Computed values

monoclinic HfO2 [P21/c], In on Hf's site next to interstitial H, charge +1, spin 1/2, about C1 symmetry, nucleus: O with 3 Hf at 2.17 to 2.27 Å and 1 In at 2.19 Å, 2.61 Å from the atom with the most spin by DD-PBE0 on HSE06 geometries -> isotropic ¹⁷O hyperfine coupling a -1.70 MHz, axial ¹⁷O hyperfine coupling b (A∥ = a + 2b) -4.28 MHz, quadrupole coupling eQVzz/h of ¹⁷O -1.36 MHz, net spin on the atom (in its Voronoi cell) 0.023 electrons